Rb2CaBrClI2 (Immm) by DFT-LDA (remark: doubtful: the cell and its end members may not have kept one structure) => energy of mixing ΔE_mix (reference states: Rb2CaCl2I2 and Rb2CaBr2I2, both in space group I4/mmm) 1.240 meV per atom